Computed values

KCu$_{3}$V$_{4}$O$_{12}$ [#148] by PBE+U => lattice constant a 10.46 Å, lattice constant c 6.433 Å
Ti$_{3}$Nb$_{3}$Ge$_{4}$ [#38], -2% biaxial strain in the (001) plane by SevenNet-l3i5 (machine-learned potential) => volume 16 Å³ per atom
HfAuCuIn [#216] by PBEsol => density of states within about 0.2 eV of the Fermi level 0.338 states/eV per atom, shear modulus (Hill average) 36.48 GPa, Young's modulus (Hill average) 100.9 GPa, elastic constant C11 163.5 GPa, elastic constant C12 134.6 GPa, elastic constant C44 66.53 GPa
Cd$_{2}$In$_{2}$O$_{5}$ [#160] by r2SCAN => computed band gap 0.6 eV